{"compound": "gaseous Ta(vinyl)Cl4⁺", "system": "doublet, rearranged, cation of: tetrachloro(vinyl)tantalum", "method": "ωB97X-D3(BJ)", "shortest Ta–C interatomic distance [Å]": 2.293, "shortest Ta–Cl interatomic distance [Å]": 2.224}